Formula; Space group; System; Method; Remark; Result
tetragonal CeIrIn5; P4/mmm, no. 123; Sn on the In site (12-fold site), on 1 of 20 sublattice sites; PBEsol+SOC; -; "density of electronic states g(E) within roughly 0.4 eV on either side of the Fermi level 1.067 states/eV per atom; net magnetic moment of the simulation cell (spin only) 2.743 μ_B; max. atomic spin moment ms 0.513 μ_B; maximum on-site orbital magnetic moment (absolute value) 0.362 μ_B"
Fe4Ni5; I4/mmm; (100) surface, 7.5 Å film; HISS; -; "density of electronic states g(E) within roughly 0.2 eV on either side of the Fermi level 0.190 states/eV per atom; spin polarisation of the electronic states near the Fermi level 39.32 %; max. atomic spin moment ms 3.341 μ_B"
Nb3Ru4Al; P4/mmm; (110) surface, 10.8 Å film; r2SCAN+SOC; -; density of electronic states g(E) within roughly 0.2 eV on either side of the Fermi level 0.633 states/eV per atom
rhombohedral PtPd3Cu3; R-3, no. 148; -; HSE06; doubtful: it includes the strain energy of another functional's geometry; E_form -0.15 eV/atom
tetragonal NiIn3; P4_2/mnm, no. 136; (100)-oriented surface, 6.8 Å thin film; HSE06; -; theoretical band gap 0.00 eV
rhombohedral SrNiCu2; R3m, no. 160; neutral vacant Sr site, 32 atoms per supercell; r2SCAN; -; density of electronic states g(E) within roughly 0.4 eV on either side of the Fermi level 0.491 states/eV per atom
monoclinic ZrSeTe; Cm, no. 8; isolated sheet, thickness 1 layer; SG4; -; E_vac − EF 4.86 eV
hexagonal Nb4ZnSnC2; P-6m2, no. 187; (11-20)-oriented surface, 4.8 Å thin film; r2SCAN; -; surface energy σ 2.17 J/m²